Simulation summary

DFT-r2SCAN gives Ba1 Os2 S1 Sn1 Y1 Zr3 (space group P4/nmm) a mass per unit volume of 7.85 g/cm³, an E_hull (compound itself excluded from the hull) of 33 meV/atom, an atomization energy per atom of 6.10 eV/atom and a Fermi-level density of states of 0.50 per eV per atom.
DFT-r2SCAN predicts that Os1 Sc2 Si2 (space group Pbam) has a volume per atom of 17 Å^3/atom.